Simulation summary

Task: estimate the r²SCAN result for ZnCd2MgO4 (space group P3m1).
Answer: electron band mass 0.17 m_e

Q: What does PBE give for lithium phosphate (space group I4/mmm)?
A: The electron band mass is 1.07 m_e.

Task: estimate the PBEsol result for Ruddlesden-Popper ZrSr2O4 (remark: doubtful).
Answer: electron band mass 0.51 m_e

Task: estimate the BLYP result for GaAlAsP (space group Pmm2).
Answer: electron band mass 0.35 m_e

Q: What does GFN1-xTB (tight binding) give for SnSi4C5 (space group R3m) (+2% biaxial strain parallel to (10-10)) (remark: doubtful)?
A: The electron band mass is 0.48 m_e.

Task: estimate the LDA result for zirconium titanate (space group I-4m2).
Answer: electron band mass 0.70 m_e

Q: What does PBEsol give for sodium manganese dioxide (space group P2/c) (-0.8% biaxial strain parallel to (010))?
A: The electron band mass is 1.72 m_e.

Q: What does r²SCAN give for Cd2SSe (space group Cm) (under +1.5% shear between [100] and [010])?
A: The electron band mass is 0.12 m_e.